Calculated properties

Ge(100)-(2×1) slab fully H-capped at the dimers, one H per dimer atom, etch step Br(g) → Br (on its neighbour Ge), with none of the surface's bonds parted (the first reaction of Br• near the Ge-Ge back bond of (*Ge)GeBr3; once the site has reacted with 2 HBr), cell area 1.28 nm² | RPBE//r2SCAN+rVV10 (remark: not checked against measurements; its electronic state is in doubt; without the halogen atom's spin-orbit coupling) | reaction energy (from the separated reactants to the product) -0.38 eV
β-Si3N4(0001) surface terminated with 6.0 NH2 and 6.0 NH per nm², band of the Si-N stretch of NH2 bonded to Si (mixed with the motion of the slab's own bonds; the higher in wavenumber of 2 such; 2 modes per cell) at the reacting site after the step N-HfCl(NH2)2* + NH3 → N-Hf(NH2)3* + HCl (earlier: HfCl4 binds at N-H and loses Cl as HCl, then NH3 replaces the grafted group's Cl with NH2, releasing HCl (twice)), simulation cell of 1.5 nm² | rev-vdW-DF2 (remark: such values missed their lab check in r2SCAN+rVV10; the product may have lower forms; less sure, as it couples to atoms that were held) | harmonic wavenumber (intensity-weighted mean) 832 cm-1
Ir(111) surface with a 1/4 ML (2×2) oxygen overlayer in fcc hollow sites, C atom (bonded to 3 H and C; C-C 1.52 Å; one of 2 alike) of intact adsorbed tBuNH2, adsorption density 0.98 nm⁻² | PBEsol ΔSCF on r2SCAN+rVV10 geometries (remark: its lab check passed, but had no case like this) | core-level C 1s binding energy (from the Fermi level, calibrated to one measured line) 284.29 eV
In diffusion along the Σ5 (210)[001] symmetric tilt grain boundary in fcc Rh | r2SCAN meta-GGA (remark: this method missed its lab check) | activation energy including any defect formation (along [001]) 2.30 eV | activation energy including any defect formation (along [1-20]) 2.55 eV | activation energy in the easiest direction minus the bulk's -1.13 eV | activation energy in the easiest direction minus the bulk's, plus the segregation energy -1.89 eV
amorphous InGaZnO4 (cooled at 3 K/ps), Ga atom (bonded to 4 O; 3.95 Å from the defect) at an O vacancy holding one H (charge +1; as H on metal; the missing O was bonded to 1 In, 1 Ga and 1 Zn; nearest metals Zn at 1.8 Å, In at 2.0 Å, Ga at 2.5 Å, Ga at 3.3 Å and In at 3.7 Å) | HSE06 on r2SCAN geometries (remark: such values missed their lab check; a learned potential made the glass) | quadrupole coupling C_Q of ⁷¹Ga -22.0 MHz
alpha-aluminum(III) oxide [R-3c, no. 167], Si at the Al position complexed with Zn at the Al position, charge +1, spin 1/2, about C1 symmetry, nucleus: Si with 6 O at 1.73 to 1.88 Å, part of the defect, 3.23 Å from the atom with the most spin | DD-PBE0 on HSE06 geometries (remark: the isotropic part lacks core polarization) | isotropic ²⁹Si hyperfine coupling a 1.50 MHz | axial ²⁹Si hyperfine coupling b (A∥ = a + 2b) -0.18 MHz
non-crystalline Ga-Zn oxide of metal composition Ga:Zn = 1:2, O atom (neighbours Zn at 1.93 Å (which has 4 O), Zn at 1.98 Å (4 O), Zn at 2.00 Å (4 O), Zn at 2.02 Å (4 O); 3.18 Å from the defect) at an O vacancy (charge +1; the missing O was bonded to 1 Ga and 2 Zn; nearest metals Ga at 1.6 Å, Zn at 1.9 Å, Zn at 2.1 Å, Ga at 2.9 Å and Zn at 3.4 Å) | HSE06 on r2SCAN geometries (remark: not checked against measurements; a learned potential made the glass; this form is never the stable one in HSE06) | isotropic ¹⁷O hyperfine coupling -27.8 MHz | principal ¹⁷O hyperfine value (smallest in size) -19.3 MHz | principal ¹⁷O hyperfine value (middle in size) -19.5 MHz | principal ¹⁷O hyperfine value (largest in size) -44.8 MHz
slab model of the monoclinic ZrO2 (001) surface (P21/c, free-standing, 6 cation layers), 2×1, no adsorbates, 1 Sr_Zr + 1 V_O / 54 Å², dopants mid-film | one-shot HSE06 on r2SCAN+rVV10 orbitals and geometries (remark: not checked against measurements; the doped film is only metastable) | solution energy (taking up rock-salt SrO and giving off monoclinic ZrO2) 1.102 eV per Sr
CHCHCHC* → CCHCHC* + H* on Al/Ru-terminated RuAl(110) | optB88-vdW//rev-vdW-DF2 (remark: the same calculation in rev-vdW-DF2 missed its lab check) | activation barrier from the adsorbed reactant 0.25 eV
O vacancy with added 2 H near the interface of SiO2 on Si(001) (model 3), 0.3 angstroms inside the silicon from interface 1 | HISS (remark: one site in one model; a metastable level in HSE06; the same calculation in HSE06 missed its lab check) | transition level above valence band of Si (+2/+1) 0.30 eV
RuSi [Pm-3m], dissolved Os, rich limits set by the pure elements or spontaneous vacancies, ignoring other compounds | optB86b-vdW on r2SCAN geometries (remark: not checked against measurements) | equilibrium activation energy of diffusion as an interstitial, from its most stable site (Ru-rich) 8.23 eV | equilibrium activation energy of diffusion as an interstitial, from its most stable site (Si-rich) 8.83 eV
single Cr adatom at a square-microfacet (A-type) step on the Co(0001) surface | transition-state theory on r2SCAN+rVV10 with RPBE's prefactor (remark: this method missed its lab check on barriers; functionals disagree on its spin) | rate per path of descending the step by a hop (25 °C) 5500 s⁻¹ | rate per path of descending the step by a hop (100 °C) 280000 s⁻¹ | rate per path of descending the step by a hop (250 °C) 2.5e+07 s⁻¹ | rate per path of descending the step by a hop (400 °C) 2.9e+08 s⁻¹
gas-phase oxidative addition of H2O to the iridium complex Ir(hfac)(CO)2, yielding IrH(hfac)(OH)(CO)2, hfac: hexafluoroacetylacetonate | ωB97M-V//ωB97X-D3(BJ) | Eckart tunneling factor at the highest transition state (100 °C) 4.1 | Eckart tunneling factor at the highest transition state (200 °C) 2.2 | Eckart tunneling factor at the highest transition state (300 °C) 1.7 | Eckart tunneling factor at the highest transition state (400 °C) 1.4
pristine W(110), surface W atom (bonded to 10 W, and to 2 Cl of the adsorbate; 0.1 Å above the adsorbate-free surface's top heavy atom) beside reacted SnCl4 (split into Sn (on W) and 4 × Cl (on W)), adsorption density 0.88 nm⁻² | r2SCAN on r2SCAN+rVV10 geometries (remark: other products may be lower) | Bader charge of W (ground state) 0.24 e | Bader charge of W (with the core hole, counting its charge) -0.29 e
boundary diffusion of Y in hcp Ru along the (10-11)[1-210] symmetric tilt boundary | r2SCAN meta-GGA (remark: this method missed its lab check) | energy of the substitutional Y above the most stable state of Y there 0.00 eV | energy of the pair of substitutional Y and a vacancy on Ru sites above the most stable state of Y there 0.98 eV
gas-phase dissociative ionization e⁻ + Fe(CO)4(PMe3) → Fe(CO)4⁺ + PMe3 + 2 e⁻ | ωB97M-V//ωB97X-D3(BJ) (remark: not checked against measurements; far from the other functionals; the double hybrid and the other functionals disagree; a ground state's spin is unsure) | thermochemical threshold energy at 0 K 8.82 eV
gaseous SH(NEtMe), name: (ethylmethylamido)hydridosulfur | binary-encounter-Bethe (BEB) theory on G0W0 levels//ωB97X-D3(BJ) (remark: this method missed its lab check) | peak total electron-impact ionization cross section 15.5 Å²
α-quartz silicon(IV) oxide [P3221, no. 154], Hf at the Si position complexed with Zr at the Si position, charge -1, spin 1/2, about C1 symmetry, nucleus: Zr with 4 O at 1.97 to 2.00 Å, part of the defect and with the most spin | PBEsol on HSE06 geometries (remark: not checked against measurements; a lower, rearranged state exists; the sign means little, as η is near 1) | quadrupole coupling eQVzz/h of ⁹¹Zr 54.5 MHz
an adatom of Mn on free-standing monolayer 2H-WS2 | HSE06 hybrid DFT (remark: a hybrid suits the metal reservoir poorly; not checked against measurements) | formation energy when neutral (from α-Mn) 2.16 eV
Ni(CH2CHCH2) on NiSi2(111) with Si termination and an Ni precoverage of 15.6 per nm², A = 1.15 nm² | RPBE//rev-vdW-DF2 (remark: the same calculation in rev-vdW-DF2 missed its lab check on clean surfaces) | formation energy (against Ni(s), CH4(g) and H2(g)) 3.27 eV | change in adsorption energy from the clean surface (positive if weaker) 0.81 eV
amorphous 5:1:3 indium-gallium-zinc oxide, In atom (bonded to 6 O; 3.39 Å from the defect) at an O vacancy (charge +2; the missing O was bonded to 2 In and 2 Zn; nearest metals In at 2.1 Å, Zn at 2.2 Å, In at 2.6 Å, Zn at 2.8 Å and In at 3.4 Å) | r2SCAN meta-GGA (remark: not checked against measurements; a learned potential made the glass; without the cell's charged background, about 0.2 eV higher per unit of positive charge; with the core hole its sign may differ) | initial-state In 1s binding-energy shift (relative to its element's mean in the defect-free film) 0.05 eV | initial-state In 1s binding-energy shift (relative to the same atom without the defect) -0.19 eV
yttrium-doped HfO2 in the polar Pca2_1 phase, Y on 6.25% of cation sites with compensating V_O on 1.56% of O sites, (001)-oriented film at -3% epitaxial strain, biaxial, one Hf30Y2O63 special quasirandom structure, uniform switching through the t-phase | r2SCAN+rVV10 (remark: not checked against measurements) | switching barrier 69.7 meV per formula unit | energy of the reversed state relative to the start, with the dopants left in place 22.6 meV per formula unit | spontaneous polarization (half the charge switched along c) 57.2 μC/cm²
dangling bond on a Si atom bonded to three N, with F added, near the interface of Si3N4 on the polar orientations of Al0.25Ga0.75N, 1.0 Å into amorphous Si3N4 from interface 2 (N face, (000-1), of Al0.25Ga0.75N) | HISS (remark: one site in one model; the site was built around H, so may be tight; a lower structure may be missing; not checked against measurements) | binding energy (positive if bound) relative to a free F atom (charge 0 before and after) 6.77 eV | binding energy (positive if bound) relative to a free F atom (Fermi level at the VBM of Al0.25Ga0.75N) 4.88 eV | binding energy (positive if bound) relative to a free F atom (Fermi level at mid-gap of Al0.25Ga0.75N) 5.49 eV | binding energy (positive if bound) relative to a free F atom (Fermi level at the CBM of Al0.25Ga0.75N) 6.19 eV
one C atom on a free-standing trigonal-prismatic (1H) WS2 monolayer with one missing S in each face at the closest possible spacing | r2SCAN+rVV10 (remark: bonds of the sheet break open; only between two bound sites, not for getting free; leaving the opening costs more) | zero-point correction to the barrier to pass through the sheet from where it lands -0.02 eV
interstitial F at the coincidence interface of IrAl(110) with O-terminated α-quartz SiO2(0001), one solute atom per 1.27 nm², matched at 10:6 surface cells, rotated by 0°, SiO2 strained by 1.4% and -0.6% | RPBE (remark: not checked against measurements; an idealized interface, with no sites tried inside the SiO2; the partner has distorted) | segregation energy from an interstitial site in bulk IrAl (negative if bound) (most stable site) -5.24 eV
rock-salt magnesium monoxide, Ti at the Mg position complexed with a vacant O site, charge 0, spin 1, about C4v symmetry, nucleus: Ti with 5 O at 2.14 to 2.27 Å, part of the defect and with the most spin | PBEsol on HSE06 geometries (remark: transition-metal guests' couplings missed their lab check; much of the isotropic part may be the PAW potential's error; the orbital term is left out, and may be large) | isotropic ⁴⁷Ti hyperfine coupling a 18.5 MHz
amorphous In-Ga oxide (In:Ga = 1:2), 24 In atoms, defect-free, quenched sample 4 | r2SCAN meta-GGA (remark: not checked against measurements; a learned potential made the glass) | standard deviation over atoms of the initial-state In 1s shift 0.26 eV | lowest initial-state In 1s binding-energy shift (relative to their mean) -0.58 eV | highest initial-state In 1s binding-energy shift (relative to their mean) 0.53 eV
the gas-phase protolysis MoO2(CH3O)Br + CH3OH → MoO2(CH3O)2 + HBr | PBE0-D3(BJ)//ωB97X-D3(BJ) (remark: the same calculation in ωB97M-V missed its lab check on transition metals' reaction enthalpies) | reaction enthalpy at 298 K 23.8 kJ/mol
missing oxygen atom with 2 added hydrogen atoms near the interface of o-Hf0.5Zr0.5O2(100) on a-Al2O3, distance from interface 1 into the amorphous Al2O3: 0.0 Å | HSE06 hybrid DFT (remark: one site in one model) | net spin moment (charge state -1) 1 μB | largest Hirshfeld spin of one atom, on Zr (charge state -1) 0.56 μB
hydrolysis of the Si–H bond of SiH2(OH)-H in water, 3 additional explicit water molecules, pure water, associative mechanism | ωB97M-V/C-PCM//B3LYP-D4 (remark: this method missed its lab check) | Gibbs energy of the reactant complex relative to the separated reactants (25 °C) 8.2 kJ/mol | Gibbs energy of the intermediate relative to the separated reactants (adduct, 25 °C) 101.4 kJ/mol | Gibbs energy of the second transition state relative to the separated reactants (Si-H breaks and H transfer, 25 °C) 110.3 kJ/mol | Gibbs energy of the product complex relative to the separated reactants (25 °C) -72.1 kJ/mol
aqueous-phase Si–Br bond breaking by F⁻ attack on a Si(SiH3)3–Br cluster representing silicon after halogen etching, 1 further explicit water, etchant at 1 mol/L, associative path | ωB97M-V/SMD//B3LYP-D4 (remark: this method missed its lab check; with so few waters the separated reactants lie too high, so the etchant seems too reactive) | electronic energy of the reactant complex relative to the separated reactants -26.1 kJ/mol | electronic energy of the intermediate relative to the separated reactants (adduct) -128.0 kJ/mol | electronic energy of the product complex relative to the separated reactants -131.7 kJ/mol
H2O* dissociation to OH* + H* on (CH3)3CN/Mo(110) with 2.9 (CH3)3CN species/nm², A = 1.75 nm² | r2SCAN+rVV10//rev-vdW-DF2 (remark: not checked against measurements) | reaction energy (each species adsorbed separately) -1.78 eV